Task: estimate the DFT (PBEsol) result for a nanosheet of SnTe2 (remark: doubtful).
Answer: average DOS within approximately ±0.2 eV of the Fermi level 0.500 states/eV per atom